Q: What does DFT (r2SCAN) give for NpRu2Zn (space group P4/mmm)?
A: The mean energy of a set of vacancies is 1.44 eV.

Task: estimate the DFT (r2SCAN) result for CaPd3Sb2 (space group C2/m).
Answer: mean energy of a set of vacancies 1.01 eV